First-principles data

Within r²SCAN+U+rVV10, cubic MnBa$_2$TeO$_6$ in Fm$\bar{3}$m, no. 225 is found to have a computed least direct gap of 1.49 eV.
triclinic Cd$_2$B$_2$O$_5$ in P$\bar{1}$, no. 2 was studied in r²SCANh, where its computed least direct gap equals 4.11 eV, its density equals 5.18 g/cm³ and its energy above competing phases equals -5 meV/atom.
Within r²SCAN+rVV10, hexagonal SbF$_5$ in P6$_3$/mmc, no. 194 is found to have a computed least direct gap of 5.07 eV.
In2AlAs3 in I-4m2 was studied in DFT-HSE06, where its computed least direct gap equals 1.13 eV.
trigonal KScS$_2$O$_8$ in P$\bar{3}$m1, no. 164 was studied in DFT-HSE06, where its computed least direct gap equals 6.24 eV, its density equals 2.45 g/cm³ and its energy above competing phases equals 10 meV/atom. Experimentally, KScS2O8 (monoclinic, KFe(SO4)2 type, C2/m) has a density of 2.58 g/cm³ (X-ray density).
rhombohedral Tl$_3$CsBr$_4$ in R$\bar{3}$m, no. 166 was studied in DFT-HSE06, where its computed least direct gap equals 3.54 eV.
Within DFT-r2SCAN, hexagonal ReTiBa$_2$O$_6$ in P6$_3$mc, no. 186 is found to have a computed least direct gap of 0.85 eV.
trigonal Sn$_2$SrAs$_2$ in P$\bar{3}$m1, no. 164 was studied in DFT-HSE06, where its computed least direct gap equals 0.26 eV, its density equals 5.32 g/cm³ and its energy above competing phases equals 36 meV/atom.
monoclinic AuCu$_3$I$_6$ in C2/m, no. 12 was studied in DFT-HSE06, where its computed least direct gap equals 0.48 eV.
K2SiN2 in Ibam was studied in DFT-HSE06, where its computed least direct gap equals 3.52 eV.
RbLiS in P4/nmm was studied in DFT-HSE06, where its computed least direct gap equals 4.02 eV.
Within DFT-HSE06, orthorhombic Al$_2$Cs$_3$H$_5$ in Amm2, no. 38 is found to have a computed least direct gap of 1.26 eV, a density of 2.79 g/cm³ and an energy above competing phases of 34 meV/atom.
Within r²SCAN+U, tetragonal V$_2$LiF$_5$ in I4$_1$/amd, no. 141 is found to have a computed least direct gap of 2.76 eV.
triclinic NaB$_3$O$_5$ in P1, no. 1 was studied in DFT-r2SCAN, where its computed least direct gap equals 5.47 eV.
Within r²SCANh, monoclinic NaGeO$_5$As in C2/c, no. 15 is found to have a computed least direct gap of 4.24 eV and a density of 4.75 g/cm³.
orthorhombic ordered Cs$_{0.5}$Li$_{1.5}$HgS$_2$ in Cmme, no. 67 was studied in DFT-HSE06, where its computed least direct gap equals 3.73 eV.